First-principles data

rev-vdW-DF2 run on AlH(CH3)2Cl on the mixed aluminum/iridium-terminated IrAl (110) surface (remark: a bond is so stretched that an adsorbate may be little more than its pieces) finished: shortest bond from adsorbate Al to surface Ir = 2.56 Å, shortest bond from adsorbate Al to surface Al = 2.91 Å, shortest bond from adsorbate C to surface Ir = 2.24 Å, shortest bond from adsorbate Cl to surface Al = 2.53 Å, shortest bond from adsorbate H to surface Ir = 1.63 Å, longest Al-C bond length within the adsorbate = 2.36 Å